| Crystal | Symmetry | System | Method | Remark | Result |
|---|---|---|---|---|---|
| NiSrSi₃ (001) | I4mm | terminated by a half layer of Sr over Si and, on the other side, terminated by a half layer of Sr over Ni | r²SCAN | - | mean surface energy 1.24 J/m²; mean tensile surface stress averaged over directions 0.5 N/m |
| Pt₃Hf₂ (101) | I4/mmm | terminated by Pt over Pt and Hf and, on the other side, terminated by Pt over Hf | r²SCAN | - | mean surface energy 2.32 J/m²; mean tensile surface stress averaged over directions 1.2 N/m |
| Fe₂LaGe₂ (103) | I4/mmm | terminated by Fe over Ge | r²SCAN | - | surface energy 1.1 J/m2 |
| C₆H₁₆Ag₂Cl₄N₂ (100) | P2₁/c | terminated by Ag over Cl | r2SCAN+rVV10 | - | outer atoms move out from slab middle (Ag) -0.68 Å |
| 4H-silicon carbide | - | Wᵢ | r2SCAN with HSE06 band edges | - | zero phonon line (electron capture at charge +2) 1.77 eV; relaxation energy (electron capture at charge +2) 0.44 eV; mean phonon energy (electron capture at charge +2) 70 meV; classical barrier to nonradiative capture (electron capture at charge +2) 1.01 eV; emission peak if radiative (electron capture at charge +2) 1.33 eV; emission width at 300 K (electron capture at charge +2) 0.44 eV |
| Ti₈SrBa₇O₂₄ | I4mm | V_{O}[0], under oxygen-rich conditions, 8d position at fractional coordinates 0.25, 0, 0.87 | r²SCAN | - | formation energy 5.2 eV |
| CsSCN | Pnma | interstitial H, in the growth that favours it most | r2SCAN+rVV10 with HSE06 band edges | - | formation energy with Fermi level in mid gap 2.20 eV |
| Mo₂La₅O₁₂ (010) | P1 | terminated by 3 O (out of 4 O) over 2 La, from the bulk band edges | HSE | - | electron affinity 2.2 eV |
| Sc₄C₂As (100) | Cmcm | terminated by Sc₄C₂As over Sc₄C₂As | r²SCAN | - | surface energy 1.8 J/m2 |
| Bi₂AsS₂ (20-3) | C2/m | terminated by S over S and As, from the bulk band edges | HSE | - | electron affinity 4.6 eV |
| Ba₀.₃₁₂Sr₂.₆₈₈GeO | Pnma | random solid solution | r2SCAN+rVV10 | - | mixing energy 7.7 meV/atom; interaction parameter 0.138 eV per shared site; density 4.70 g/cm³; volume above Vegard's law 0.1 % |
| MoAlCa₂O₆ (001) | P2₁/c | terminated by a half layer of Ca₂O₂ over 2 O | r2SCAN+U | - | surface energy 1.5 J/m2 |
| monoclinic hafnium dioxide | - | Ca_{Hf}-V_{O} | PBE0 | - | binding energy (positive if they attract) (Ca_Hf(-2) + v_O(+2) → Ca_Hf–v_O(0)) 1.70 eV; binding energy (positive if they attract) (Ca_Hf(-2) + v_O(+1) → Ca_Hf–v_O(-1)) 1.03 eV; binding energy (positive if they attract) (Ca_Hf(-2) + v_O(0) → Ca_Hf–v_O(-2)) 0.11 eV |
| LaVO4 | P21/c | interstitial H, in the growth that favours it most | r2SCAN with HSE06 band edges | - | formation energy with Fermi level at valence band top (charge +1) -2.33 eV; formation energy with Fermi level at valence band top (charge 0) 1.48 eV; formation energy with Fermi level at valence band top (charge -1) 6.23 eV |
| Nb2Pd3Se8 | Pbam | Pd on Nb's site | r2SCAN with HSE06 band edges | - | emission width at 300 K (hole capture at charge -1) 0.16 eV |
| Zn₃Zr₃N | Fd-3m | zinc hopping between interstitial positions, path: the easiest | r2SCAN on a learned potential's paths | - | migration barrier 0.10 eV |
| quartz-type boron arsenate | P3₁21 | F_{O}, Wyckoff position 6c at (0.08, 0.69, 0.78) | r2SCAN with HSE06 band edges | - | emission width at 300 K (hole capture at charge -1) 0.82 eV |
| rooseveltite (bismuth(III) arsenate) | - | Asᵢ | r2SCAN with HSE06 band edges | - | unpaired electrons (charge +5) 0.00; unpaired electrons (charge +3) 0.00; unpaired electrons (charge +1) 0.00; unpaired electrons (charge 0) 1; unpaired electrons (charge -1) 0.00 |
| K2NiF4-type ZrBa₂O₄ | - | Oᵢ, in the growth limit that most favours this defect | r2SCAN with HSE06 band edges | further charges may be stable | formation energy with Fermi level at valence band top (charge 0) 1.34 eV; formation energy with Fermi level at valence band top (charge -1) 4.10 eV; formation energy with Fermi level at valence band top (charge -2) 6.27 eV |
| B0.967Pd0.033N | P63/mmc | random alloy | r2SCAN+rVV10 | The cell didn't keep the structure that is given, since its atoms moved up to 1.3 Å from their sites, the atoms of one kind of site moved 0.32 Å together and it was strained by 11%, so its values are those of a distorted form | formation energy -1.3 eV/atom |
| ordered Mg₀.₇₅Zn₀.₂₅O | Cmmm | Mgᵢ | DD-RSH-CAM | further charges may be stable | transition level above valence band (+2/+1) 5.92 eV; transition level below conduction band (+2/+1) 1.22 eV; transition level above valence band (+1/0) 6.54 eV; transition level below conduction band (+1/0) 0.61 eV |
| SnCrGeO₆ (100) | P4₂nm | terminated by 2 O over O | r2SCAN+U | - | moment within spheres of topmost atoms (Cr) 1.59 μB |
| CuTiCoS4 | Fd-3m | random alloy | r²SCAN | - | formation energy -0.9 eV/atom |
| GaMgAgF₆ | P-31c | Ag_{Mg} | r2SCAN with HSE06 band edges | further charges may be stable | transition level above valence band (0/-1) 1.66 eV; transition level below conduction band (0/-1) 2.90 eV; transition level above valence band (-1/-3) 4.48 eV; transition level below conduction band (-1/-3) 0.08 eV |